Simulation summary

We ran r2SCAN on Cu2La [I4_1/amd] and found that its average Bader charge of La is 1.43 e and its average Bader charge of Cu is -0.72 e.